First-principles data

r²SCAN with HSE06 band edges run on Al2GeSe (I-42d, no. 122), holmium-for-aluminum substitution, under the most favorable growth conditions for the defect finished: formation energy for EF in the middle of the band gap = 2.16 eV
r²SCAN+rVV10 with HSE06 band edges run on Ag2CdSnS4 (I-42m), Li on Cd's site, in the growth that favours it most finished: formation energy for EF in the middle of the band gap = 0.34 eV
r²SCAN with HSE06 band edges run on Ca3AlP3 (Pnma, no. 62), carbon-for-phosphorus substitution, Wyckoff position 4c at (0.04, 0.25, 0.35), growth conditions giving the defect its lowest formation energy (remark: further charges may be stable) finished: formation energy for EF in the middle of the band gap = 1.86 eV
r²SCAN with HSE06 band edges run on MgTe2O5 (Pbcn, no. 60), neodymium-for-tellurium substitution, under the most favorable growth conditions for the defect (remark: further charges may be stable) finished: formation energy for EF in the middle of the band gap = 1.86 eV
r²SCAN with HSE06 band edges run on HgCd2O3 (R-3m, no. 166), mercury antisite on the cadmium site, in equilibrium with the host's decomposition products finished: formation energy for EF in the middle of the band gap = 0.56 eV
r²SCAN with HSE06 band edges run on ordered In0.5Ga0.5N (I-42d, no. 122), nitrogen antisite on the indium site, in equilibrium with the host's decomposition products finished: formation energy for EF in the middle of the band gap = 6.20 eV
r²SCAN+rVV10 with HSE06 band edges run on RbDyS2 (R-3m, no. 166), sulfur vacancy defect, under the most favorable growth conditions for the defect (remark: further charges may be stable) finished: formation energy for EF in the middle of the band gap = -0.06 eV
r²SCAN+rVV10 with HSE06 band edges run on Rb2Pd3Se4 (Fddd), interstitial Se, in the growth that favours it most (remark: further charges may be stable) finished: formation energy for EF in the middle of the band gap = 1.39 eV